| formula | symmetry | system | functional | remark | result | measured |
|---|---|---|---|---|---|---|
| Sc2GaAlO6 | R3 | - | r2SCAN | doubtful | direction-averaged hole mass mh (harmonic mean) 1.142 mₑ | - |
| AgCoOS | R3m | - | PBE | doubtful: the gap is so narrow that the bands may be inverted | direction-averaged hole mass mh (harmonic mean) 2.252 mₑ | - |
| calcite-type gallium orthoborate | - | biaxial ε∥ = +3%, (10-10) plane | mBJ | doubtful | direction-averaged hole mass mh (harmonic mean) 1.792 mₑ | - |
| Hf2SnSiO8 | I-4m2 | biaxial ε∥ = +2%, (100) plane | PBE | doubtful | direction-averaged hole mass mh (harmonic mean) 1.701 mₑ | - |
| α-gallium sesquioxide | - | +1% [0001] uniaxial strain | LDA | - | direction-averaged hole mass mh (harmonic mean) 1.323 mₑ; strain-induced change in total energy 0.887 meV/atom; uniaxial stress σ (positive in tension) 2.955 GPa | - |
| W3MoS8 | Imm2 | biaxial ε∥ = +1.5%, (010) plane | PBE+D3(BJ) | - | direction-averaged hole mass mh (harmonic mean) 0.604 mₑ; strain-induced change in total energy 6.775 meV/atom; direction-averaged in-plane stress σip (positive for tension) 4.227 GPa | - |
| LaYAl2O6 | I-42m | -2.4% [100] uniaxial strain | LDA | - | direction-averaged hole mass mh (harmonic mean) 0.956 mₑ | - |
| beta-copper monochloride | - | - | PBE | - | direction-averaged hole mass mh (harmonic mean) 0.768 mₑ | CuCl (F-43m): hole mass 2 m_e |
| ZrSn2S6 | C2/m | biaxial ε∥ = -0.75%, (001) plane | r2SCAN+D3(BJ) | - | direction-averaged hole mass mh (harmonic mean) 1.156 mₑ; strain-induced change in total energy 1.357 meV/atom; direction-averaged in-plane stress σip (positive for tension) -1.205 GPa | - |
| Zn2InAl3O8 | Cm | biaxially strained by -4.5% in the (100) plane, cell otherwise fixed | PBE+D3(BJ) | doubtful | direction-averaged hole mass mh (harmonic mean) 2.036 mₑ | - |
| In2SeS | P-6m2 | biaxial ε∥ = -2%, (0001) plane | r2SCAN+D3(BJ) | - | direction-averaged hole mass mh (harmonic mean) 0.345 mₑ; strain-induced change in total energy 6.923 meV/atom; direction-averaged in-plane stress σip (positive for tension) -2.002 GPa | - |
| Na3SbSeS3 | R3m | biaxially strained by -2.25% in the (0001) plane, cell otherwise fixed | PBE | - | direction-averaged hole mass mh (harmonic mean) 0.913 mₑ; strain-induced change in total energy 3.806 meV/atom; direction-averaged in-plane stress σip (positive for tension) -1.165 GPa | - |
| Pb2TiSnO6 | Pmm2 | +1% [100] uniaxial strain | PBE | - | direction-averaged hole mass mh (harmonic mean) 0.622 mₑ; strain-induced change in total energy 0.474 meV/atom; uniaxial stress σ (positive in tension) 1.177 GPa | - |
| CdHgZn2S4 | P3m1 | biaxial ε∥ = +3%, (0001) plane | r2SCAN | - | direction-averaged hole mass mh (harmonic mean) 0.457 mₑ; strain-induced change in total energy 12.86 meV/atom; direction-averaged in-plane stress σip (positive for tension) 3.058 GPa | - |
| WMo3S5Se3 | Cm | biaxial ε∥ = +0.8%, (100) plane | GFN1-xTB (tight binding) | - | direction-averaged hole mass mh (harmonic mean) 1.345 mₑ | - |
| cubic strontium hafnium oxide | - | - | BLYP | doubtful | direction-averaged hole mass mh (harmonic mean) 1.341 mₑ | - |
| Mg2CdHg2Te5 | I-4m2 | - | LDA | - | direction-averaged hole mass mh (harmonic mean) 0.149 mₑ; Voigt–Reuss–Hill shear modulus 13.76 GPa; Hill Young's modulus EH 37.31 GPa; C11 67.00 GPa; C12 26.54 GPa | - |
| TiSi2O6 | C222 | lattice parameters set to SnSi2O6 values | PBEsol | doubtful | direction-averaged hole mass mh (harmonic mean) 2.242 mₑ | - |
| sodium yttrium sulfide | R-3m | - | GLLB-SC | - | direction-averaged hole mass mh (harmonic mean) 0.693 mₑ | - |
| Sn2HfTiO6 | Amm2 | -1.2% [001] uniaxial strain | revPBE | - | direction-averaged hole mass mh (harmonic mean) 0.490 mₑ | - |
| NaAs | P212121 | at 4 GPa | TPSS | - | direction-averaged hole mass mh (harmonic mean) 0.644 mₑ | - |
| orthorhombic stannous selenide | Pnma | +1.5% shear deformation between [001] and [100] | LDA | - | direction-averaged hole mass mh (harmonic mean) 0.246 mₑ | unstrained SnSe (orthorhombic, distorted NaCl, Pnma): hole mass 0.15 m_e |
| Zr3GeO8 | Pmmm | uniaxially strained by +3% along [010], zero transverse strain | r2SCAN | - | direction-averaged hole mass mh (harmonic mean) 2.126 mₑ; strain-induced change in total energy 13.18 meV/atom; uniaxial stress σ (positive in tension) 11.60 GPa | - |
| hafnium(IV) chloride | P2/c | - | optB88-vdW | doubtful | direction-averaged hole mass mh (harmonic mean) 1.653 mₑ | - |